{"formula": "BiIn3Te2", "sg": "I4/mmm", "case": "(001) surface", "xc": "r²SCAN+rVV10", "electron work function [eV]": 4.34}
{"formula": "calcium azide", "sg": "Fddd", "xc": "the study of doping limits (r²SCAN, against HSE06's band edges)", "n-type doping limit below the CBM [eV]": -0.06, "Fermi-level limit for hole doping, measured upward from the top of the valence band [eV]": 2.86}